B2 RhY (space group Pm-3m) was studied in rev-vdW-DF2, where its spin moment per Rh atom equals 0.00 μB. full-Heusler SnMnRh2 was studied in LDA, where its spin moment per Rh atom equals 0.00 μB and its spin moment per Mn atom equals 3.48 μB. Within LDA, pyrite-type rhodium diselenide (space group Pa-3) is found to have a spin moment per Rh atom of 0.00 μB. Rh2FeSn (space group I4/mmm) was studied in B3LYP, where its spin moment per Rh atom equals 0.44 μB and its spin moment per Fe atom equals 3.51 μB.